According to HSE, H_i point defect near the interface of a-HfO2 on a-Al2O3 (1.9 Å into the amorphous Al2O3 from interface 1, bonded to 1 O at charge +1, bonded to 2 Al at charge -1) (remark: one site in one model; one charge is only metastable; the H stays a proton, with its electrons on the stack's own atoms; this method missed its lab check) has a (+1/0) charge transition level above the VBM of amorphous HfO2 of 5.46 eV, a conduction band minimum of amorphous HfO2 minus the (+1/0) charge transition level of 0.10 eV, a (+1/0) charge transition level above the VBM of amorphous Al2O3 of 5.54 eV and a conduction band minimum of amorphous Al2O3 minus the (+1/0) charge transition level of -0.10 eV.
At the HSE level, O_i point defect near the interface of a-HfO2 on a-SiO2 (1.0 Å into the amorphous HfO2 from interface 2, bonded to 2 Hf + 1 O at charge +2, bonded to 2 Hf + 1 Si at charge -2) (remark: one site in one model; a metastable level; the defect moves or rebonds away from this site; not converged with the cell's size; this method missed its lab check) shows a (-1/-2) charge transition level above the VBM of amorphous HfO2 of 1.90 eV, a conduction band minimum of amorphous HfO2 minus the (-1/-2) charge transition level of 3.66 eV, a (-1/-2) charge transition level above the VBM of amorphous SiO2 of 2.38 eV and a conduction band minimum of amorphous SiO2 minus the (-1/-2) charge transition level of 5.09 eV.